Computed values

Task: estimate the transition-state theory on r2SCAN+rVV10 result for the reaction Hf(MeCp)2Me2 → Hf(MeCp)Me2* + MeCp* (Hf(MeCp)2Me2 = dimethylbis(methylcyclopentadienyl)hafnium) at a full inhibitor layer of acetic acid (bound by AcOH → C2H3O2* + ½ H2; 7.4 per nm²) on clean W(110) surface (1.48 nm² surface unit cell, gas-phase pressure of 10 Pa) (remark: not checked against measurements; a surface atom is drawn up, over an unknown barrier; from a constrained structure, not a true saddle; the final products' energy is unknown; the inhibitors move aside, over an unknown barrier; with estimated vibrations).
Answer: log10 of the net rate per site in s⁻¹ at 150 °C, ignoring competing reactions -111.5, log10 of the net rate per site in s⁻¹ at 250 °C, ignoring competing reactions -90.8 and log10 of the net rate per site in s⁻¹ at 350 °C, ignoring competing reactions -76.8